DFT results

substrate-free ZrO2 film 8 cation layers thick, cut parallel to the (100) plane of the tetragonal P42/nmc crystal, HCl adsorbed on both surfaces at 1 per 37 Å² each, indexed to lattice parameters 3.6, 3.6 and 5.2 Å | LDA on r2SCAN+rVV10 geometries (remark: not checked against measurements; rough, as the bare film leaves this phase) | total-energy change on adsorption per HCl added to the pristine slab (negative if stabilizing): -2.010 eV
polar o-phase (Pca21) HfO2 (011) film with 8 layers of metal ions and vacuum on both sides, polarization along c, 1 OH⁻ adsorbed on the positive surface and 1 H⁺ on the negative surface per 37 Å² cell | one-shot HSE06 on r2SCAN+rVV10 orbitals and geometries (remark: not checked against measurements; rough, as the bare film leaves this phase) | reaction energy ΔE per +/− charge pair deposited on the surfaces of the adsorbate-free slab, with H2O as reactant (negative if downhill): -0.892 eV
polar o-phase (Pca21) Hf0.5Zr0.5O2 (001) film with 6 layers of metal ions and vacuum on both sides, polar axis c, Hf and Zr in alternate planes, at -1.5% biaxial strain, with 1 × (OH⁻ added on the positive face and H⁺ added on the negative face) per 26 Å² cell | HSE06 on r2SCAN+rVV10 geometries (remark: not checked against measurements; rough, as the bare film leaves this phase) | reaction energy ΔE per +/− charge pair deposited on the surfaces of the adsorbate-free slab, with H2O as reactant (negative if downhill): -0.110 eV